Calculated properties

Calculations on Tc (P63/mmc) with DFT-r2SCAN yield a TDDFT absorption depth at 30.4 nm of 14.6 nm, a TDDFT absorption depth at 58.4 nm of 4.1 nm, a TDDFT reflectance at 30.4 nm of 0.73 % and a TDDFT reflectance at 58.4 nm of 42.2 %.

Calculations on half-Heusler LiAlSi with DFT-r2SCAN yield a TDDFT absorption depth at 30.4 nm of 486.6 nm, a TDDFT absorption depth at 58.4 nm of 144.6 nm, a TDDFT reflectance at 30.4 nm of 0.08 % and a TDDFT reflectance at 58.4 nm of 2.4 %.

With DFT-r2SCAN, we obtain for Sr2Al3 (Fdd2) a TDDFT absorption depth at 30.4 nm of 55.6 nm, a TDDFT absorption depth at 58.4 nm of 36.1 nm, a TDDFT reflectance at 30.4 nm of 0.46 % and a TDDFT reflectance at 58.4 nm of 0.50 %.

Calculations on TiRuSi (Pnma) with DFT-r2SCAN yield a TDDFT absorption depth at 30.4 nm of 12.5 nm, a TDDFT absorption depth at 58.4 nm of 10.9 nm, a TDDFT reflectance at 30.4 nm of 0.93 % and a TDDFT reflectance at 58.4 nm of 19.1 %.

Calculations on RuAs (P63/mmc) with DFT-r2SCAN yield a TDDFT absorption depth at 30.4 nm of 25.1 nm, a TDDFT absorption depth at 58.4 nm of 7.6 nm, a TDDFT reflectance at 30.4 nm of 0.58 % and a TDDFT reflectance at 58.4 nm of 26.0 %.

With DFT-r2SCAN, we obtain for OsTc7N4 (P-3m1) a TDDFT absorption depth at 30.4 nm of 20.6 nm, a TDDFT absorption depth at 58.4 nm of 4.2 nm, a TDDFT reflectance at 30.4 nm of 0.48 % and a TDDFT reflectance at 58.4 nm of 32.5 %.

Calculations on Sr3MgIrO6 (R-3c) with DFT-r2SCAN yield a TDDFT absorption depth at 30.4 nm of 16.7 nm, a TDDFT absorption depth at 58.4 nm of 8.4 nm, a TDDFT reflectance at 30.4 nm of 2.16 % and a TDDFT reflectance at 58.4 nm of 6.6 %.

Calculations on Re8RuOs (C2) with DFT-r2SCAN yield a TDDFT absorption depth at 30.4 nm of 33.4 nm, a TDDFT absorption depth at 58.4 nm of 3.9 nm, a TDDFT reflectance at 30.4 nm of 0.37 % and a TDDFT reflectance at 58.4 nm of 47.5 %.

With DFT-r2SCAN, we obtain for VP4 (C2/c) a TDDFT absorption depth at 30.4 nm of 93.2 nm, a TDDFT absorption depth at 58.4 nm of 19.2 nm, a TDDFT reflectance at 30.4 nm of 0.19 % and a TDDFT reflectance at 58.4 nm of 21.6 %.

Calculations on MgScCrS4 (Imma) with DFT-r2SCAN yield a TDDFT absorption depth at 30.4 nm of 37.2 nm, a TDDFT absorption depth at 58.4 nm of 14.9 nm, a TDDFT reflectance at 30.4 nm of 0.24 %, a TDDFT reflectance at 58.4 nm of 10.9 % and a 1/e absorption depth at 30.4 nm normalised to that at 58.4 nm of 2.5.

With DFT-r2SCAN, we obtain for Gd2Si2O7 (P21/c) a TDDFT absorption depth at 30.4 nm of 14.1 nm, a TDDFT absorption depth at 58.4 nm of 6.9 nm, a TDDFT reflectance at 30.4 nm of 2.14 % and a TDDFT reflectance at 58.4 nm of 11.3 %.

With DFT-r2SCAN, we obtain for Co3Si8 (Pm-3m) a TDDFT absorption depth at 30.4 nm of 50.5 nm, a TDDFT absorption depth at 58.4 nm of 20.4 nm, a TDDFT reflectance at 30.4 nm of 0.39 % and a TDDFT reflectance at 58.4 nm of 16.0 %.

With DFT-r2SCAN, we obtain for B3 AlP a TDDFT absorption depth at 30.4 nm of 256.4 nm, a TDDFT absorption depth at 58.4 nm of 70.4 nm, a TDDFT reflectance at 30.4 nm of 0.16 % and a TDDFT reflectance at 58.4 nm of 5.2 %.

With DFT-r2SCAN, we obtain for LaMo2Si2C (P4/mmm) a TDDFT absorption depth at 30.4 nm of 18.8 nm, a TDDFT absorption depth at 58.4 nm of 12.4 nm, a TDDFT reflectance at 30.4 nm of 0.71 % and a TDDFT reflectance at 58.4 nm of 7.6 %.

Calculations on Pt2Cu5Ge (Pbam) with DFT-r2SCAN yield a TDDFT absorption depth at 30.4 nm of 13.4 nm, a TDDFT absorption depth at 58.4 nm of 8.0 nm, a TDDFT reflectance at 30.4 nm of 1.27 % and a TDDFT reflectance at 58.4 nm of 9.4 %.

Calculations on LaTiS3 (Pnma) with DFT-r2SCAN yield a TDDFT absorption depth at 30.4 nm of 31.6 nm, a TDDFT absorption depth at 58.4 nm of 9.6 nm, a TDDFT reflectance at 30.4 nm of 0.35 % and a TDDFT reflectance at 58.4 nm of 13.3 %.